{"formula": "ScHf2Ga9", "sg": "P4/mmm", "xc": "DFT-r2SCAN", "imaginary part of the dielectric constant due to interband transitions at 0.5 eV": 126, "imaginary part of the dielectric constant due to interband transitions at 0.75 eV": 52, "imaginary part of the dielectric constant due to interband transitions at 1 eV": 31, "imaginary part of the dielectric constant due to interband transitions at 1.25 eV": 25, "imaginary part of the dielectric constant due to interband transitions at 1.5 eV": 20, "imaginary part of the dielectric constant due to interband transitions at 2 eV": 20}
{"formula": "Sc2MnSi", "sg": "Amm2", "xc": "DFT-r2SCAN", "imaginary part of the dielectric constant due to interband transitions at 3 eV": 11, "imaginary part of the dielectric constant due to interband transitions at 5 eV": 6.6}
{"formula": "NbPt2Cu", "sg": "Pmmn", "xc": "DFT-r2SCAN", "imaginary part of the dielectric constant due to interband transitions at 3 eV": 22, "imaginary part of the dielectric constant due to interband transitions at 5 eV": 11}
{"formula": "Ni5Zn2Ge", "sg": "I4/mmm", "xc": "DFT-r2SCAN", "imaginary part of the dielectric constant due to interband transitions at 0.5 eV": 39, "imaginary part of the dielectric constant due to interband transitions at 0.75 eV": 41, "imaginary part of the dielectric constant due to interband transitions at 1 eV": 38, "imaginary part of the dielectric constant due to interband transitions at 1.25 eV": 43, "imaginary part of the dielectric constant due to interband transitions at 1.5 eV": 31, "imaginary part of the dielectric constant due to interband transitions at 2 eV": 15}
{"formula": "Zr2Rh5Si", "sg": "Pbam", "xc": "DFT-r2SCAN", "imaginary part of the dielectric constant due to interband transitions at 0.5 eV": 40, "imaginary part of the dielectric constant due to interband transitions at 0.75 eV": 25, "imaginary part of the dielectric constant due to interband transitions at 1 eV": 26, "imaginary part of the dielectric constant due to interband transitions at 1.25 eV": 23, "imaginary part of the dielectric constant due to interband transitions at 1.5 eV": 24, "imaginary part of the dielectric constant due to interband transitions at 2 eV": 28}
{"formula": "Ag2ZrIn", "sg": "P4mm", "xc": "DFT-r2SCAN", "imaginary part of the dielectric constant due to interband transitions at 3 eV": 19, "imaginary part of the dielectric constant due to interband transitions at 5 eV": 6.7}
{"formula": "Cu2ZnGa", "sg": "Pmmn", "xc": "DFT-r2SCAN", "imaginary part of the dielectric constant due to interband transitions at 3 eV": 17, "imaginary part of the dielectric constant due to interband transitions at 5 eV": 6.2}
{"formula": "Pu3Co", "sg": "Cmcm", "xc": "DFT-r2SCAN", "imaginary part of the dielectric constant due to interband transitions at 3 eV": 17, "imaginary part of the dielectric constant due to interband transitions at 5 eV": 7.8}
{"formula": "Y4PtSn8", "sg": "Pmm2", "xc": "DFT-r2SCAN", "imaginary part of the dielectric constant due to interband transitions at 3 eV": 15, "imaginary part of the dielectric constant due to interband transitions at 5 eV": 7.8}
{"formula": "La2NiPt3Sn4", "sg": "P-4m2", "xc": "DFT-r2SCAN", "imaginary part of the dielectric constant due to interband transitions at 0.5 eV": 65, "imaginary part of the dielectric constant due to interband transitions at 0.75 eV": 32, "imaginary part of the dielectric constant due to interband transitions at 1 eV": 24, "imaginary part of the dielectric constant due to interband transitions at 1.25 eV": 21, "imaginary part of the dielectric constant due to interband transitions at 1.5 eV": 17, "imaginary part of the dielectric constant due to interband transitions at 2 eV": 15}
{"formula": "Y5ScAg6", "sg": "Cmmm", "xc": "DFT-r2SCAN", "imaginary part of the dielectric constant due to interband transitions at 3 eV": 5.8, "imaginary part of the dielectric constant due to interband transitions at 5 eV": 5.5}
{"formula": "Zr2Be2Zn", "sg": "Cmmm", "xc": "DFT-r2SCAN", "imaginary part of the dielectric constant due to interband transitions at 0.5 eV": 29, "imaginary part of the dielectric constant due to interband transitions at 0.75 eV": 25, "imaginary part of the dielectric constant due to interband transitions at 1 eV": 18, "imaginary part of the dielectric constant due to interband transitions at 1.25 eV": 23, "imaginary part of the dielectric constant due to interband transitions at 1.5 eV": 34, "imaginary part of the dielectric constant due to interband transitions at 2 eV": 20}